Q: What does optB86b-vdW give for a bilayer of α-In2Se3-type In2Te3 (fourfold side down) in AbBcA AcCbA stacking (sites lettered from the bottom, anions in capitals) (remark: not checked against measurements; rough, as the gap is nearly or fully closed; a layer's own planes slip at some shifts, so it may keep its form only by symmetry)?
A: The electrostatic potential step (vacuum above minus below) is -1396.4 mV.

Q: What does HSE06-D3(BJ) on r2SCAN+rVV10 geometries give for a SnS₂-supported HfSSe layer (S-Hf-Se bottom to top) in AbC CbA registry (sites lettered from the bottom, anions in capitals, strained to a common lattice) (remark: not checked against measurements)?
A: The electrostatic potential step (vacuum above minus below) is -77.5 mV.

Task: estimate the optB86b-vdW result for a bilayer of GaSe-type GaInS2 (S-In-Ga-S from the bottom) on PtSe2 in AbC CbbC stacking (sites lettered from the bottom, anions in capitals, strained to a common lattice) (remark: not checked against measurements).
Answer: electrostatic potential step (vacuum above minus below) 339.9 mV

Task: estimate the HSE06-D3(BJ) on r2SCAN+rVV10 geometries result for a bilayer of H-MoSeTe (Se-Mo-Te from the bottom) in AbA AbA stacking (sites lettered from the bottom, anions in capitals) (remark: not checked against measurements).
Answer: electrostatic potential step (vacuum above minus below) 1544.8 mV

Task: estimate the optB86b-vdW result for an AbC BcA-stacked parallel CdCl₂-on-ZrSe₂ heterobilayer (sites lettered from the bottom, anions in capitals, strained to a common lattice) (remark: not checked against measurements).
Answer: electrostatic potential step (vacuum above minus below) 24.9 mV, interlayer shear mode of rigid layers 13.0 cm-1 and interlayer breathing mode of rigid layers 31.3 cm-1

Task: estimate the optB86b-vdW result for a bilayer of HfSSe (S-Hf-Se from the bottom) on GaSe midway between AbbA BaC and AbbA CbA stacking (sites lettered from the bottom, anions in capitals, strained to a common lattice) (remark: not checked against measurements).
Answer: electrostatic potential step (vacuum above minus below) -67.7 mV

Q: What does rev-vdW-DF2 give for the midway stacking between AbC AbC and AbC BcA of parallel MgCl₂ on PtSe₂ (sites lettered from the bottom, anions in capitals, strained to a common lattice) (remark: not checked against measurements)?
A: The electrostatic potential step (vacuum above minus below) is 174.2 mV.

Q: What does HSE06-D3(BJ) on r2SCAN+rVV10 geometries give for a HfSe₂-supported HfSSe layer (S-Hf-Se bottom to top) in the registry halfway between AbC AcB and AbC BaC (sites lettered from the bottom, anions in capitals, strained to a common lattice) (remark: not checked against measurements)?
A: The electrostatic potential step (vacuum above minus below) is -48.4 mV.

Task: estimate the rev-vdW-DF2 result for a parallel bilayer of CdI2-type ZnBr2 on SnSe2 midway between AbC AbC and AbC BcA stacking (sites lettered from the bottom, anions in capitals, strained to a common lattice) (remark: not checked against measurements).
Answer: electrostatic potential step (vacuum above minus below) 95.0 mV

Task: estimate the HSE06-D3(BJ) on r2SCAN+rVV10 geometries result for a bilayer of MoSiGeN4 (N-Ge-N-Mo-N-Si-N from the bottom) on WSi2N4 in AbBcBbA CbBaBbC stacking (sites lettered from the bottom, anions in capitals, strained to a common lattice) (remark: not checked against measurements).
Answer: electrostatic potential step (vacuum above minus below) 572.5 mV

Q: What does HSE06-D3(BJ) on r2SCAN+rVV10 geometries give for the SnS₂/MgCl₂ heterostructure (SnS₂ bottom, MgCl₂ top), layers parallel, AbC CaB stacking (sites lettered from the bottom, anions in capitals, strained to a common lattice) (remark: not checked against measurements)?
A: The electrostatic potential step (vacuum above minus below) is 31.8 mV.

Task: estimate the HSE06-D3(BJ) on r2SCAN+rVV10 geometries result for a bilayer of GaSe-type GaInS2 (S-In-Ga-S from the bottom) on HfSe2 in AbC AccA stacking (sites lettered from the bottom, anions in capitals, strained to a common lattice) (remark: not checked against measurements).
Answer: electrostatic potential step (vacuum above minus below) 382.4 mV